Computed values

According to r2SCAN, Na$_{3}$Ca$_{3}$Sb$_{2}$Bi (space group P$\bar{6}$2m, no. 189) has an electron band mass of 0.19 mₑ.

At the PBEsol level, the (10$\bar{1}$0) Ba$_{6}$Pt$_{2}$Au surface (space group P$\bar{3}$1m, no. 162) (d$_{slab}$ = 20.5 Å) shows an electron work function of 2.36 eV.

According to r2SCAN, the (11-20) surface of FeCo2Ni (space group R3m) (6.2 Å film) has a magnetization M of 1.87 μB/atom.

At the HISS level, a neutral Mo vacancy (next to 3 C and 3 N) in NbMo3C2N2 (space group P-6m2) (32-atom cell) shows an electronic DOS in a window of about ±0.4 eV centered on the Fermi energy of 0.214 states/eV per atom.

At the HSE06+D3(BJ) level, TeS (space group P1, no. 1) shows a computed width of the largest electronic gap close to E$_{F}$ of 1.372 eV and a computed HOMO-LUMO gap of 1.372 eV.

According to r2SCAN, Ag substituting for Cu in Ti6CuZn (space group P4/mmm) (1 in 4) has a unit cell dimension a of 3.988 Å, a c-axis lattice parameter of 8.019 Å, a mean distance between the dopant and its 12 nearest neighbours of 2.879 Å and a relative change in volume per atom of 1.166 %.

At the r2SCAN level, a neutral Mn vacancy (next to 6 Mn) in Ta2CrMn8Al (space group P3m1) (36-atom cell) (remark: doubtful) shows an average nearest-neighbor outward relaxation at the defect site of -0.171 Å and a largest host-atom relaxation distance of 0.203 Å.

According to AM05, CrTi$_{2}$ZrN$_{4}$ (space group I4/mmm, no. 139) has an electronic DOS in a window of about ±0.4 eV centered on the Fermi energy of 0.488 states/eV per atom, a spin polarization near the Fermi level of 15.10 % and a max. atomic spin moment m$_{s}$ of 2.457 μ_B.

According to PBEsol, a Mg substitutional on Ti (MgTi) (site 1 of 3) in NbTi$_{5}$C$_{6}$ (space group P$\bar{3}$m1, no. 164) (1 out of 20) has a substitution energy E$_{sub}$ of 4.53 eV.

According to r2SCAN, Al4Zr3O12 (space group R-3) has a V/N of 10.5 Å³ per atom.

According to PBEsol, a neutral Al-on-Cr antisite (AlCr) in AgCr$_{4}$AlS$_{8}$ (space group F$\bar{4}$3m, no. 216) (28 atoms per supercell, pure elements as reference) (remark: not the ground state) has a defect formation enthalpy ΔH$_{f}$ of -1.03 eV.

According to r2SCAN, the (10-10) surface of MoPd2Au2 (space group P-3m1) (4.8 Å film) has an electron work function of 4.88 eV.

At the MACE-MPA-0 (machine-learned potential) level, BaMgAg (space group Pnma, no. 62) (remark: without LO-TO splitting) shows a maximum zone-center phonon frequency (no LO-TO splitting) of 166 cm^-1.

At the MVS level, CaCd$_{3}$O$_{2}$S$_{2}$ (space group Pmm2, no. 25) (remark: doubtful) shows a directionally averaged hole effective mass (harmonic mean) of 0.800 mₑ.

At the HSE06 level, Hf2ZrMo3N6 (space group P-62m) (remark: doubtful: it includes the strain energy of another functional's geometry) shows a formation enthalpy of -0.97 eV/atom.

According to PBEsol, Pb substituting for Nb in NbS (space group P3m1) (1 in 18) has an electronic DOS in a window of about ±0.4 eV centered on the Fermi energy of 0.604 states/eV per atom.